Calculated properties

formula; symmetry; system; functional; remark; result; measured
Zn4AuCuPt2La2; P-4m2, tetragonal; 1/1 superlattice; PET-OMAD-S (machine-learned potential); doubtful: it relaxed to a cell whose proportions differ from the given one's by over 8%; "G_Hill 14.93 GPa; Young's modulus E in the Hill approximation 42.54 GPa; highest Γ-point phonon frequency of the simulation cell 203.0 cm^-1; Hill-averaged Poisson ratio 0.425; longitudinal sound velocity v_l (polycrystalline) 3.296 km s⁻¹; speed of sound (shear waves, polycrystal) 1.193 km s⁻¹"; -
Sr2Au; Fm-3m; -; PBEsol; -; formation energy from the elements -0.48 eV/atom; -
SnIn; P4/nmm, tetragonal; 4/4 superlattice; HSE06; -; computed band-gap energy 0.00 eV; SnIn (phase not stated): band gap 0 eV (a metal, no gap)
MoP; Pnma, orthorhombic; -; PBEsol; doubtful: the average over energy may be far from the value at the Fermi level itself, and can even change the other way; density of states within about 0.4 eV of the Fermi energy 0.574 states/eV per atom; -
SnAuCu; I4/mmm, tetragonal; -; PBEsol; -; formation energy from the elements -0.12 eV/atom; -
Ni4ZrHfSi4; Cmmm, orthorhombic; 1/1 superlattice; r2SCAN; -; mean separation ⟨d⟩ between zirconium and its 16 closest neighbors 2.966 Å; -
Pb3SnO; Pm-3m; -; LDA; -; density of states within about 0.4 eV of the Fermi energy 0.330 states/eV per atom; -
CoRuTiSc; P4mm, tetragonal; -; SevenNet-l3i5 (machine-learned potential); -; bulk modulus B_0 192 GPa; -
CsAgCdSe2; I-4m2; -; HSE06; -; formation energy from the elements -0.82 eV/atom; -
NbCoSi; F-43m; -; HSE06; -; "longitudinal sound velocity v_l (polycrystalline) 7.417 km s⁻¹; speed of sound (shear waves, polycrystal) 4.228 km s⁻¹; Debye characteristic temperature from elastic data 576.2 K"; -
CdZnMg2SSe3; Cm, monoclinic; 2/2 superlattice; PET-OMAD-S (machine-learned potential); -; cell volume per atom 24.7 Å³ per atom; -
In4CuNiCo2; Pmm2, orthorhombic; -; SevenNet-0 (machine-learned potential); -; Debye characteristic temperature from elastic data 174.4 K; -
GaAlSSe2; Pmm2, orthorhombic; 2/2 superlattice; PBEsol; -; cell volume per atom 27.1 Å³ per atom; -
HfZrCu2Sn4; P4mm; -; r2SCAN; -; formation energy from the elements -0.27 eV/atom; -
GaPd2Zr; P63/mmc, hexagonal; -; LDA; doubtful: it includes the strain energy of another functional's geometry; formation energy from the elements -0.79 eV/atom; -
BiAl6SbTe4; P4/nmm, tetragonal; 2/2 superlattice; BLYP; -; density of states within about 0.4 eV of the Fermi energy 0.356 states/eV per atom; -